Simulation summary

- Ta(NtBu)(NEt2)3 adsorbed on TiN(111), with a full layer of O in the places of the next N, coverage 0.68 × 10¹⁴ cm⁻², molecular state: vdW-DF2 (remark: not checked against measurements; an idealized termination; a bond of the surface opens) ΔE_ads (negative means binding) -2.31 eV
- gaseous CoCp(CO), name: carbonyl(cyclopentadienyl)cobalt: ωB97X-D3(BJ) minimum center–ligand bond length r(Co–C) 1.804 Å, longest centre–ligand distance r_max(Co–C) 2.221 Å, angle subtended at Co by C and the cyclopentadienyl ring centre 137 degrees
- transition state for gas-phase oxidative addition of SiH2Cl2 to RhH(CO)3 to give RhH(SiH2Cl)Cl(CO)3, reaction path with 2S+1 = 1: ωB97X-D3(BJ) breaking Si–Cl bond length 2.20 Å, order of the breaking silicon-chlorine bond from Mayer analysis 0.81, d(Rh–Si) of the forming bond 2.62 Å, Mayer bond order of the incipient Rh···Si bond 0.41, d(Rh–Cl) of the forming bond 2.46 Å, Mayer bond order of the incipient Rh···Cl bond 0.45
- amorphous InGaZnO4 (cooled at 270 K/ps), O atom (bonded to 3 In; 3.17 Å from the defect) at an O vacancy holding two H (charge 0; as two H on metals; the missing O was bonded to 2 In, 1 Ga and 1 Zn; nearest metals Ga at 1.8 Å, In at 2.2 Å, In at 2.3 Å, Zn at 2.3 Å and In at 3.6 Å): r2SCAN (remark: not checked against measurements; a learned potential made the glass; with the core hole its sign may differ) initial-state O 1s core-level shift (CLS) from the mean O binding energy in the defect-free film -0.52 eV, initial-state ΔBE(O 1s) vs. the same atom without the defect 0.06 eV